We ran DFT-r2SCAN on monoclinic Sr3Zn4In2 (space group #12) and found that its real part of the dielectric function at 633 nm is -9.5 and its imaginary dielectric function ε_2(633 nm) is 13. When monoclinic UPu2F8 (space group #12) is calculated with r²SCAN+U, the electron occupation of the 6d subshell per uranium atom is 0.9, the uranium 6d band centre (filled states only, Fermi level at zero) is -8.52 eV, the electron occupation of the 5f subshell per uranium atom is 3.2, the uranium 5f band centre (filled states only, Fermi level at zero) is -1.21 eV, the electron occupation of the 6d subshell per plutonium atom is 0.8 and the plutonium 6d band centre (filled states only, Fermi level at zero) is -8.40 eV. We ran DFT-r2SCAN on rhombohedral Mg2Au4ZnGe (space group #166) and found that its ratio of absorption cross-section to particle volume for a small sphere suspended in water at wavelengths of 400 to 700 nm is 8.8 μm²/μm³ and its ratio of absorption cross-section to particle volume for a small sphere suspended in water at wavelengths of 700 to 1350 nm is 3.0 μm²/μm³. When Ti2V3Ru (space group R-3m) is calculated with DFT-r2SCAN, the electron occupation of the 3d subshell per titanium atom is 2.8, the titanium 3d band centre (filled states only, Fermi level at zero) is -1.03 eV, the electron occupation of the 3d subshell per vanadium atom is 4.0, the vanadium 3d band centre (filled states only, Fermi level at zero) is -1.35 eV, the electron occupation of the 4d subshell per ruthenium atom is 7.3 and the ruthenium 4d band centre (filled states only, Fermi level at zero) is -2.97 eV. We ran DFT-r2SCAN on hexagonal Hf4Ga3 (space group #191) and found that its unscreened plasma energy of the conduction electrons is 3.88 eV, its smallest eigenvalue of the unscreened plasma frequency tensor is 2.98 eV, its ħω of the lowest plasmon is 16.40 eV, its solar absorptance of an opaque sample is 42 %, its daylight transmission at 10 nm thickness is 18 % and its width of the photon-energy range with hyperbolic dispersion is 0.00 eV. We ran DFT-r2SCAN on monoclinic La2NiAu2 (space group #12) and found that its bulk modulus B is 76 GPa. When Ba4InIr3O12 (space group C2/m) is calculated with DFT-HSE06, the calculated band gap is 0.92 eV. We ran DFT-r2SCAN on α-tetragonal B and found that its real part of the dielectric function at 633 nm is 0.03 and its imaginary dielectric function ε_2(633 nm) is 3.5. When tetragonal CoPd5Se (space group #123) is calculated with DFT-r2SCAN, the largest local spin moment inside an integration sphere is 2.47 Bohr magnetons. We ran DFT-r2SCAN on tetragonal Ni5Zn4 (space group #139) (remark: metallic, and in good metals electrons carry most of the heat) and found that its K/μ is 2.45, its longitudinal speed of sound is 5.30 km s⁻¹, its speed of sound (transverse waves) is 2.73 km s⁻¹, its Debye sound velocity v_D is 3.05 km s⁻¹, its θ_D is 402 K and its lower limit of lattice thermal conductivity is 1.2 W/mK. When TiAuZn (space group P-6m2) is calculated with DFT-r2SCAN, the mean Bader charge on titanium atoms is 1.36 e, the mean Bader charge on gold atoms is -1.29 e and the mean Bader charge on zinc atoms is -0.07 e. When NiV(BO3)2 (space group P-1) is calculated with r²SCAN+U, the formation energy from the elements is -2.32 eV/atom. We ran r²SCAN+rVV10 on monoclinic RbPdThS3 (space group #11) and found that its formation energy from the elements is -1.58 eV/atom. When tetragonal Ba3Bi2O6 (space group #139) is calculated with r²SCAN shifted to the HSE06 gap with spin–orbit coupling, the calculated optical absorption onset relative to E_g is 0.29 eV, the energy at which direct absorption first reaches 10 per micrometre is 2.58 eV, the direct absorption coefficient at 589 nm is 4.7 per μm and the ideal solar conversion efficiency of a 0.5 micron thick PV cell without phonon-assisted absorption is 23.8 %. We ran DFT-HSE06 on orthorhombic TaRuTe4 (space group #31) and found that its calculated E_g^SOC is 0.00 eV. We ran r²SCAN+rVV10 on tetragonal InGa2Se4 (space group #111) and found that its electric field gradient V_zz at In is -2.31 ×10²¹ V/m², its asymmetry parameter of the electric field gradient at In is 0.00, its magnitude of the In quadrupole coupling constant is 43.1 MHz, its highest pure quadrupole resonance frequency of indium is 7.18 MHz, its electric field gradient V_zz at Ga is -0.91 ×10²¹ V/m² and its asymmetry parameter of the electric field gradient at Ga is 0.62.